Simulation summary

A neutral native Zn interstitial (Zn$_{i}$) in ordered Hg$_{0.5}$Zn$_{0.5}$Te [P1] (24-atom host supercell, chemical potentials taken from the elemental phases) was studied in HSE06 (remark: doubtful: it includes the strain energy of another functional's geometry), where its formation energy equals 0.77 eV.
Within PBEsol, a neutral missing Ga atom (v$_{Ga}$) in CuZn$_{2}$GaSe$_{4}$ [R3m] (32-atom host supercell, chemical potentials taken from the elemental phases) is found to have a formation energy of -0.10 eV.
Within PBEsol, a substitutional Rh impurity at the Ni site (Rh$_{Ni}$) in fluorite-type nickel disilicide (site fraction 1/8) is found to have a density of states within about 0.4 eV of the Fermi level of 0.274 states/eV per atom.
A neutral Ru antisite on the Al site (Ru$_{Al}$) (site 2 of 2) in Ba$_{2}$RuAlO$_{6}$ [R-3m] (40-atom host supercell, chemical potentials taken from the elemental phases) was studied in r2SCAN (remark: not the ground state; doubtful), where its formation energy equals 5.36 eV.
Within vdW-DF2, a substitutional Cu impurity at the Os site (Cu$_{Os}$) in B2 osmium monosilicide (site fraction 1/16) is found to have a density of states within about 0.4 eV of the Fermi level of 0.216 states/eV per atom.
Within r2SCAN+SOC, a substitutional Si impurity at the Ga site (Si$_{Ga}$) (site 2 of 3) in Ba$_{2}$Au$_{3}$Ga$_{4}$Ge [C222] (site fraction 1/12) (remark: doubtful: it includes the strain energy of another functional's geometry) is found to have a substitution energy of 0.30 eV.
Within r2SCAN, a neutral Ni antisite on the Pd site (Ni$_{Pd}$) in MnFePdNi [Cm] (32 atoms/cell) (remark: doubtful) is found to have a density of states within about 0.4 eV of the Fermi level of 0.943 states/eV per atom, a spin polarisation near the Fermi level of -2.35 %, a net spin moment of the cell of 0.716 μB and a largest spin moment on one atom of 3.842 μB.
SnTe (tin(II) telluride) [P-3m1] was studied in HSE06, where its density of states within about 0.4 eV of the Fermi level equals 0.146 states/eV per atom.
A neutral Xe interstitial in YRhAu2 [I-4m2] (32-atom cell) was studied in PBEsol (remark: doubtful: a label or description may not fit the structure that was computed), where its density of states within about 0.4 eV of the Fermi level equals 0.416 states/eV per atom.
Within MS-PBEl, a substitutional Br impurity at the S site (Br$_{S}$) (next to 1 Ag, 1 In and 2 Sb) in AgInSbS$_{4}$ [Imma] (site fraction 1/16) is found to have a density of states within about 0.4 eV of the Fermi level of 0.295 states/eV per atom.
Within HSE06, a substitutional Au impurity at the Zn site (Au$_{Zn}$) in La$_{2}$Zn$_{2}$In$_{3}$ [P2$_{1}$/m] (site fraction 1/8) (remark: doubtful: the average over energy may be far from the value at the Fermi level itself, and can even change the other way) is found to have a density of states within about 0.4 eV of the Fermi level of 0.373 states/eV per atom.
Within HSE06, a slab cut parallel to the (110) plane of ordered AlP$_{0.5}$As$_{0.5}$ (ca. 8 Å thick) is found to have an electron affinity of 4.16 eV.
Within TM, HfTiZr8In2 [C2/m] is found to have a density of states within about 0.4 eV of the Fermi level of 1.222 states/eV per atom.
Sc$_{3}$RuGa$_{3}$Ge$_{2}$ [P31m] was studied in HSEsol, where its density of states within about 0.4 eV of the Fermi level equals 0.182 states/eV per atom.
In$_{3}$Ga$_{3}$S$_{2}$Te$_{4}$ [Cm] was studied in r2SCAN+D3(BJ), where its computed band gap equals 1.18 eV.
Within PBEsol, MgNi$_{2}$Cu$_{3}$ [R-3m] (remark: without LO-TO splitting) is found to have a highest zone-center phonon of 354 cm-1.